AlSb in F-43m by DFT-PBE (remark: doubtful) → mean clamped-ion dielectric constant 12.07, orientationally averaged refractive index in the long-wavelength limit 3.474; vs experiment: electronic permittivity = 10.2 (optical dielectric constant), refractive index = 3.445 (at 1100 nm, 300 K, transmission and reflectance)
zircon (ZrSiO4), -4.5% strain along the [110] axis, no transverse cell relaxation by DFT-PBEsol → mean clamped-ion dielectric constant 4.207, orientationally averaged refractive index in the long-wavelength limit 2.051; vs experiment: unstrained ZrSiO4 (zircon, I41/amd): electronic permittivity = 3.84 (at optical frequencies, approximate), refractive index = 1.92 (at 589 nm, 298 K)